Formula & lab value & Functional & Calculated band gap [eV] \\
\hline
monoclinic bismuth titanate & Bi4Ti3O12 (phase not stated): band gap = 3.1 eV & DD-r²SCANH with spin-orbit coupling & 3.8 \\